First-principles data

Q: What does GGA-PBE give for In4AsN3 (space group P-43m) (+0.75% uniaxial strain along [001])?
A: The mass density is 6.322 g cm⁻³, the mean nearest-neighbour (NN) spacing is 2.280 Å, the shortest As–neighbor distance in the first coordination shell is 2.519 Å, the maximum first-shell bond length around arsenic is 2.519 Å and the strain averaged over the two transverse directions is -0.309 %.